Computed values

- HfFeRhAl(110) slab (#216), t_film = 4.3 Å: PBEsol average nearest-neighbor distance 2.506 Å, distance between the top and bottom atomic planes of the slab 2.344 Å, shortest interatomic distance 2.477 Å
- Sc4RhPd2Au(10-10) slab (#166), t_film = 6.7 Å: r2SCAN average nearest-neighbor distance 2.688 Å, distance between the top and bottom atomic planes of the slab 5.338 Å, shortest interatomic distance 2.595 Å
- LiBaBi (P4/nmm), (100) surface, 10.0 Å film: PBEsol average nearest-neighbor distance 3.013 Å, distance between the top and bottom atomic planes of the slab 7.571 Å, shortest interatomic distance 2.766 Å
- La2OSe2(110) slab (#36), t_film = 16.1 Å: PBEsol average nearest-neighbor distance 2.549 Å, distance between the top and bottom atomic planes of the slab 16.08 Å, shortest interatomic distance 2.144 Å
- Ba3MnN3 (P63/m), (0001) surface, 13.6 Å film: r2SCAN average nearest-neighbor distance 2.162 Å, distance between the top and bottom atomic planes of the slab 11.03 Å, shortest interatomic distance 1.666 Å
- PtNi4Cu4(100) slab (#139), t_film = 3.8 Å: PBEsol average nearest-neighbor distance 2.389 Å, distance between the top and bottom atomic planes of the slab 2.432 Å, shortest interatomic distance 2.319 Å
- MnFePtNi3 (P4mm), (110) surface, 5.6 Å film: PBEsol average nearest-neighbor distance 2.430 Å, distance between the top and bottom atomic planes of the slab 4.082 Å, shortest interatomic distance 2.378 Å
- zinc oxide(001) slab (#62), t_film = 13.0 Å: HSE06 average nearest-neighbor distance 1.900 Å, distance between the top and bottom atomic planes of the slab 10.64 Å, shortest interatomic distance 1.859 Å
- ZrIr4Sn6(001) slab (#121), t_film = 4.8 Å: r2SCAN average nearest-neighbor distance 2.665 Å, distance between the top and bottom atomic planes of the slab 4.117 Å, shortest interatomic distance 2.588 Å
- Cr2B (Fddd), (010) surface, 5.5 Å film: r2SCAN average nearest-neighbor distance 2.102 Å, distance between the top and bottom atomic planes of the slab 4.403 Å, shortest interatomic distance 2.013 Å
- YIr2O6, (11-20) film, about 10 Å thick (on the ordered crystal's own axes), with S for the outermost O: PBEsol average nearest-neighbor distance 2.043 Å, vertical distance between the top and bottom atoms 10.60 Å, separation between a replacement atom and the closest atom in the rest of the thin film 2.214 Å
- Cu2SnS2Se(110) slab (#36), t_film = 17.3 Å: r2SCAN average nearest-neighbor distance 2.317 Å, distance between the top and bottom atomic planes of the slab 15.68 Å, shortest interatomic distance 2.188 Å